Simulation summary

We ran r²SCAN on Ba2Mg5Pb3 in Ibam and found that its enthalpy of formation is -0.41 eV per atom.

We ran r²SCAN on Mn2Pt5Al in Pbam and found that its cell volume per atom is 14.8 Å³ per atom.